Calculated properties

When the aqueous-phase oxidation of SiH2(GeH3)-GeH3 (a cluster representing SiGe) at the Si-Ge bond by the HO2⁻ ion (multi-step oxidation in 1 M etchant, no added explicit water molecules) is calculated with r2SCAN-D4/SMD//B3LYP-D4 (remark: this method missed its lab check; no saddle was found, so a constrained structure stands in for it; with so few waters the separated reactants lie too high, so the etchant seems too reactive), the Gibbs energy of the first transition state relative to the separated reactants (Si-O forms, 25 °C) is 26.1 kJ/mol.
We ran LC-ωPBE-D3(BJ)/SMD//B3LYP-D4 on the Si(OH)3-Si(GeH3)3 + H2O2 reaction in water (Si-Si bond oxidation, SiGe cluster model) (stepwise oxidative pathway, 1 M etchant, 3 added explicit waters) (remark: this method missed its lab check; in ωB97M-V/SMD it lies below a neighboring minimum, so is no barrier from that side) and found that its Gibbs energy of the first transition state relative to the separated reactants (Si-O forms and H transfer, 25 °C) is 68.4 kJ/mol.
When Ge–N bond cleavage in GeF3-NH2 (a cluster model of an oxidized germanium nitride surface) by HF2⁻ in aqueous solution (plus 3 explicit H2O, etchant conc. 1 M, proceeding associatively) is calculated with ωB97M-V/SMD//B3LYP-D4 (remark: this method missed its lab check; no saddle was found, so a constrained structure stands in for it), the Gibbs energy of the first transition state relative to the separated reactants (Ge-O forms, 25 °C) is 30.3 kJ/mol.
We ran r2SCAN-D4/SMD//B3LYP-D4 on the cleavage of the Si–O bond by aqueous F⁻ in the SiF3-OSi(OH)3 cluster model of SiO2 (plus 2 explicit H2O, etchant conc. 1 M, proceeding associatively) (remark: this method missed its lab check; no saddle was found, so a constrained structure stands in for it) and found that its Gibbs energy of the first transition state relative to the separated reactants (Si-F forms, 25 °C) is -6.6 kJ/mol.
We ran ωB97M-V/C-PCM//B3LYP-D4 on the aqueous cleavage of the Si-Si bond of SiF3-SiH2SiH3 (a cluster model of silicon) by F⁻ (3 further explicit waters, etchant at 1 mol/L, associative path) (remark: this method missed its lab check; no saddle was found, so a constrained structure stands in for it) and found that its Gibbs energy of the first transition state relative to the separated reactants (Si-F forms, 25 °C) is 29.5 kJ/mol.
We ran ωB97M-V/C-PCM//B3LYP-D4 on the aqueous cleavage of the Si-N bond of SiF3-N(CH3)SiH3 (a cluster model of SiCN) by acid hydrolysis with H3O⁺ (3 further explicit waters, etchant at 1 mol/L, associative path) (remark: this method missed its lab check; no saddle was found, so a constrained structure stands in for it) and found that its Gibbs energy of the first transition state relative to the separated reactants (Si-O forms, 25 °C) is 71.0 kJ/mol and its Gibbs energy of the fourth transition state relative to the separated reactants (Si-N breaks, 25 °C) is 43.9 kJ/mol.
When Si–N bond cleavage by aqueous OH⁻ in the silicon nitride cluster model SiF3-N(SiH3)2 (1 extra explicit H2O, 1 M etchant, associative mechanism) is calculated with PBE0-D3(BJ)/SMD//B3LYP-D4 (remark: this method missed its lab check; no saddle was found, so a constrained structure stands in for it; with so few waters the separated reactants lie too high, so the etchant seems too reactive), the Gibbs energy of the first transition state relative to the separated reactants (Si-O forms and H transfer, 25 °C) is 32.3 kJ/mol.
We ran LC-ωPBE-D3(BJ)/SMD//B3LYP-D4 on the breaking of the In-As bond in a cluster model of InAs, In(OH)2(H2O)-AsH2, on reaction with HCl in the aqueous phase (3 additional explicit water molecules, 1 M preassociated etchant, incoming ligand binds to the metal first) (remark: this method missed its lab check; includes the metal's uptake of water; the metal may hold too few waters) and found that its Gibbs energy of the first transition state relative to the separated reactants (In-Cl forms and In-O breaks, 25 °C) is -31.4 kJ/mol and its Gibbs energy of the product complex relative to the separated reactants (25 °C) is -29.2 kJ/mol.
We ran r2SCAN-D4/SMD//B3LYP-D4 on the splitting of Zr(OH)3-OZr(OH)3 (model cluster for ZrO2) at its Zr–O bond by aqueous HF with two etchant molecules taking part (3 additional explicit water molecules, 1 M preassociated etchant, incoming ligand binds to the metal first) (remark: this method missed its lab check; includes the metal's uptake of water; the metal may hold too few waters; forms with a further bridge, which can be much lower, were left out) and found that its Gibbs energy of the first transition state relative to the separated reactants (Zr-F forms, 25 °C) is -67.7 kJ/mol, its Gibbs energy of the second intermediate relative to the separated reactants (with the bond whole and a new group other than water on the metal, 25 °C) is -129.4 kJ/mol, its Gibbs energy of the third transition state relative to the separated reactants (Zr-F forms, 25 °C) is -94.7 kJ/mol and its Gibbs energy of the third intermediate relative to the separated reactants (with the bond whole and a new group other than water on the metal, 25 °C) is -172.0 kJ/mol.
We ran PBE0-D3(BJ)/SMD//B3LYP-D4 on Si-Si bond cleavage in SiF3-SiH(SiH3)2 (a cluster model of silicon) by HF2⁻ in aqueous solution (plus 3 explicit H2O, etchant conc. 1 M, proceeding associatively) (remark: this method missed its lab check; in ωB97M-V/SMD it lies below a neighboring minimum, so is no barrier from that side) and found that its Gibbs energy of the first transition state relative to the separated reactants (Si-F forms and H transfer, 25 °C) is 31.9 kJ/mol.
When the aqueous cleavage of the Si-Si bond of SiF3-SiH2CH3 (a cluster model of carbon-doped silicon) by F⁻ (plus 3 explicit H2O, etchant conc. 1 M, proceeding associatively) is calculated with ωB97M-V/C-PCM//B3LYP-D4 (remark: this method missed its lab check; no saddle was found, so a constrained structure stands in for it), the Gibbs energy of the first transition state relative to the separated reactants (Si-F forms, 25 °C) is 35.8 kJ/mol.
We ran PBE0-D3(BJ)/SMD//B3LYP-D4 on the acidic hydrolysis of PH(O)(OCH2CH3)-OCH2CH3 at the P-O bond by H3O⁺ in aqueous solution (plus 3 explicit H2O, etchant conc. 1 M, proceeding associatively) (remark: this method missed its lab check; probably too high, as the hydronium must stay beside the bond) and found that its Gibbs energy of the first transition state relative to the separated reactants (P-O forms and 2 H transfers, 25 °C) is 119.3 kJ/mol and its Gibbs energy of the product complex relative to the separated reactants (25 °C) is 13.5 kJ/mol.
When the aqueous cleavage of the Si-C bond of SiF3-CH=CH2 (a cluster model of a low-k film, as made or after a plasma) by acid hydrolysis with H3O⁺ (plus 3 explicit H2O, etchant conc. 1 M, proceeding associatively) is calculated with DLPNO-CCSD(T)/CBS//B3LYP-D4 plus ωB97M-V/SMD solvation (remark: this method missed its lab check; no saddle was found, so a constrained structure stands in for it; in ωB97M-V/SMD it lies below a neighboring minimum, so is no barrier from that side; probably too high, as the hydronium must stay beside the bond), the Gibbs energy of the first transition state relative to the separated reactants (Si-O forms, 25 °C) is 56.2 kJ/mol.
When the aqueous oxidation of the Si-Si bond of SiF3-SiH2BH3⁻ (a cluster model of boron-doped silicon) by HO2⁻ (stepwise oxidative pathway, 1 M etchant, 3 added explicit waters) is calculated with ωB97M-V/SMD//B3LYP-D4 (remark: this method missed its lab check; no saddle was found, so a constrained structure stands in for it; continuum solvation is poor at so high a charge), the Gibbs energy of the first transition state relative to the separated reactants (Si-O forms, 25 °C) is 28.2 kJ/mol.
When the aqueous oxidation of the Ge-Si bond of GeH2(SiH3)-SiH3 (a cluster model of SiGe) by H2O2 (4 further explicit waters, etchant at 1 mol/L, multistep oxidation) is calculated with ωB97M-V/C-PCM//B3LYP-D4 (remark: this method missed its lab check; no saddle was found, so a constrained structure stands in for it), the Gibbs energy of the first transition state relative to the separated reactants (Si-O forms, 25 °C) is 111.3 kJ/mol.
When Ta-N bond rupture in aqueous solution for the cluster TaO(OH)2-NHTaO(OH)2 (model of the oxidized Ta nitride surface) attacked by HO2⁻ with its O-O bond left intact (with 3 extra explicit water molecules and 1 M etchant, route where the new group first attaches to the metal) is calculated with LC-ωPBE-D3(BJ)/SMD//B3LYP-D4 (remark: this method missed its lab check; includes the metal's uptake of water; the metal may hold too few waters; forms with a further bridge, which can be much lower, were left out), the Gibbs energy of the first transition state relative to the separated reactants (Ta-O forms, 25 °C) is -149.8 kJ/mol, the Gibbs energy of the first intermediate relative to the separated reactants (with the bond whole and a new group other than water on the metal, 25 °C) is -174.9 kJ/mol, the Gibbs energy of the second transition state relative to the separated reactants (H transfer, 25 °C) is -164.1 kJ/mol, the Gibbs energy of the second intermediate relative to the separated reactants (with the bond whole and a new group other than water on the metal, 25 °C) is -198.3 kJ/mol and the Gibbs energy of the third intermediate relative to the separated reactants (with the bond whole and a new group other than water on the metal, 25 °C) is -213.4 kJ/mol.